Compound & Symmetry & Theory & Remark & Magnetization M [μB per atom] \\
\hline
Rb2PdCr2Te4 & Pm & r²SCAN+rVV10 & the magnetic order is undecided & 0.68 \\